ordered Mg$_{0.5}$Hg$_{0.5}$SnP$_{2}$ in I$\bar{4}$ / derived from AMSET without the carriers' screening of phonons (r2SCAN's bands fitted to HSE06's, with spin-orbit coupling), and from the phonons' Boltzmann equation (r2SCAN+rVV10) / n-type zT_max at 600 K with κ$_{lat}$ extrapolated from 300 K 0.21
Cu$_{5}$Ag$_{3}$O$_{4}$ in C2/m, temperature: 300 / derived from AMSET without the carriers' screening of phonons (r2SCAN's bands fitted to HSE06's, with spin-orbit coupling), and from the phonons' Boltzmann equation (r2SCAN+U) / n-type zT_max at 600 K with κ$_{lat}$ extrapolated from 300 K 0.49
Cu3Au3Ta2Te8 in R3m, temperature: 300 / derived from AMSET without the carriers' screening of phonons (r2SCAN's bands fitted to HSE06's, with spin-orbit coupling), and from the phonons' Boltzmann equation (r2SCAN) / n-type zT_max at 600 K with κ$_{lat}$ extrapolated from 300 K 0.86
PbZrS3 in Pnma, temperature: 300 / derived from AMSET without the carriers' screening of phonons (r2SCAN's bands fitted to HSE06's, with spin-orbit coupling), and from the phonons' Boltzmann equation (r2SCAN+rVV10) / n-type zT_max at 600 K with κ$_{lat}$ extrapolated from 300 K 0.44
ScYTe$_{3}$Se in P$\bar{1}$, temperature: 600, bands: hse06, carriers: electrons, doping: 19 / derived from AMSET without the carriers' screening of phonons (r2SCAN's bands fitted to HSE06's, with spin-orbit coupling), and from the phonons' Boltzmann equation (r2SCAN) / n-type zT_max at 600 K with κ$_{lat}$ extrapolated from 300 K 1.64
BaCu2GeSe4 in P3121 / derived from AMSET without the carriers' screening of phonons (r2SCAN's bands fitted to HSE06's, with spin-orbit coupling), and from the phonons' Boltzmann equation (r2SCAN+rVV10) / n-type zT_max at 600 K with κ$_{lat}$ extrapolated from 300 K 0.56
SnBeSb$_{2}$ in I$\bar{4}$2d / derived from AMSET without the carriers' screening of phonons (r2SCAN's bands fitted to HSE06's, with spin-orbit coupling), and from the phonons' Boltzmann equation (r2SCAN+rVV10) / n-type zT_max at 600 K with κ$_{lat}$ extrapolated from 300 K 0.26
Cd$_{2}$BaSb$_{2}$ in Pnma, temperature: 300 / derived from AMSET without the carriers' screening of phonons (r2SCAN's bands fitted to HSE06's, with spin-orbit coupling), and from the phonons' Boltzmann equation (r2SCAN+rVV10) / n-type zT_max at 600 K with κ$_{lat}$ extrapolated from 300 K 1.39
Bi$_{3}$LuSr$_{3}$ in Pnma / derived from AMSET without the carriers' screening of phonons (r2SCAN's bands fitted to HSE06's, with spin-orbit coupling), and from the phonons' Boltzmann equation (r2SCAN+rVV10) / n-type zT_max at 600 K with κ$_{lat}$ extrapolated from 300 K 0.51
In$_{3}$TlS$_{3}$ in Pnnm, temperature: 300 / derived from AMSET without the carriers' screening of phonons (r2SCAN's bands fitted to HSE06's, with spin-orbit coupling), and from the phonons' Boltzmann equation (r2SCAN) / n-type zT_max at 600 K with κ$_{lat}$ extrapolated from 300 K 0.52
ordered TlIn$_{0.5}$Ga$_{0.5}$Te$_{2}$ in P4/nbm / derived from AMSET without the carriers' screening of phonons (r2SCAN's bands fitted to HSE06's, with spin-orbit coupling), and from the phonons' Boltzmann equation (r2SCAN+rVV10) / n-type zT_max at 600 K with κ$_{lat}$ extrapolated from 300 K 1.92
Rh$_{2}$ZnSe$_{4}$ in Fd$\bar{3}$m, temperature: 300 / derived from AMSET without the carriers' screening of phonons (r2SCAN's bands fitted to HSE06's, with spin-orbit coupling), and from the phonons' Boltzmann equation (r2SCAN+rVV10) / n-type zT_max at 600 K with κ$_{lat}$ extrapolated from 300 K 0.79
Ga$_{12}$ZnRb$_{4}$Sb$_{4}$P$_{6}$ in I$\bar{4}$3m, temperature: 300 / derived from AMSET without the carriers' screening of phonons (r2SCAN's bands fitted to HSE06's, with spin-orbit coupling), and from the phonons' Boltzmann equation (r2SCAN) / n-type zT_max at 600 K with κ$_{lat}$ extrapolated from 300 K 1.32
pyrite-type CdSe$_{2}$ in Pa$\bar{3}$, temperature: 300 / derived from AMSET without the carriers' screening of phonons (r2SCAN's bands fitted to HSE06's, with spin-orbit coupling), and from the phonons' Boltzmann equation (r2SCAN+rVV10) / n-type zT_max at 600 K with κ$_{lat}$ extrapolated from 300 K 0.76
InCsAs$_{4}$ in C2, temperature: 300 / derived from AMSET without the carriers' screening of phonons (r2SCAN's bands fitted to HSE06's, with spin-orbit coupling), and from the phonons' Boltzmann equation (r2SCAN+rVV10) / n-type zT_max at 600 K with κ$_{lat}$ extrapolated from 300 K 0.66
Te$_{3}$S in P3$_{1}$21, temperature: 300 / derived from AMSET without the carriers' screening of phonons (r2SCAN's bands fitted to HSE06's, with spin-orbit coupling), and from the phonons' Boltzmann equation (r2SCAN+rVV10) / n-type zT_max at 600 K with κ$_{lat}$ extrapolated from 300 K 1.16
Th3P4-type Th$_{3}$Sb$_{4}$, temperature: 300 / derived from AMSET without the carriers' screening of phonons (r2SCAN's bands fitted to HSE06's, with spin-orbit coupling), and from the phonons' Boltzmann equation (r2SCAN) / n-type zT_max at 600 K with κ$_{lat}$ extrapolated from 300 K 0.41
Pb$_{4}$CaSe$_{5}$ in I4/m, temperature: 600, bands: hse06, carriers: electrons, doping: 19 / derived from AMSET without the carriers' screening of phonons (r2SCAN's bands fitted to HSE06's, with spin-orbit coupling), and from the phonons' Boltzmann equation (r2SCAN+rVV10) / n-type zT_max at 600 K with κ$_{lat}$ extrapolated from 300 K 0.72
AuNa$_{2}$P in C2/c / derived from AMSET without the carriers' screening of phonons (r2SCAN's bands fitted to HSE06's, with spin-orbit coupling), and from the phonons' Boltzmann equation (r2SCAN) / n-type zT_max at 600 K with κ$_{lat}$ extrapolated from 300 K 0.24
AlAg$_{2}$BSe$_{4}$ in I$\bar{4}$ / derived from AMSET without the carriers' screening of phonons (r2SCAN's bands fitted to HSE06's, with spin-orbit coupling), and from the phonons' Boltzmann equation (r2SCAN) / n-type zT_max at 600 K with κ$_{lat}$ extrapolated from 300 K 0.53
ordered Cd$_{0.75}$Zn$_{0.25}$Se in P$\bar{4}$3m / derived from AMSET without the carriers' screening of phonons (r2SCAN's bands fitted to HSE06's, with spin-orbit coupling), and from the phonons' Boltzmann equation (r2SCAN+rVV10) / n-type zT_max at 600 K with κ$_{lat}$ extrapolated from 300 K 0.1
AuBa$_{2}$P in Fm$\bar{3}$m, temperature: 300 / derived from AMSET without the carriers' screening of phonons (r2SCAN's bands fitted to HSE06's, with spin-orbit coupling), and from the phonons' Boltzmann equation (r2SCAN+rVV10) / n-type zT_max at 600 K with κ$_{lat}$ extrapolated from 300 K 1.90
In$_{2}$TlRbSe$_{4}$ in P4/nbm, temperature: 300 / derived from AMSET without the carriers' screening of phonons (r2SCAN's bands fitted to HSE06's, with spin-orbit coupling), and from the phonons' Boltzmann equation (r2SCAN+rVV10) / n-type zT_max at 600 K with κ$_{lat}$ extrapolated from 300 K 0.46
BeCd$_{4}$Se$_{5}$ in I$\bar{4}$ / derived from AMSET without the carriers' screening of phonons (r2SCAN's bands fitted to HSE06's, with spin-orbit coupling), and from the phonons' Boltzmann equation (r2SCAN+rVV10) / n-type zT_max at 600 K with κ$_{lat}$ extrapolated from 300 K 0.12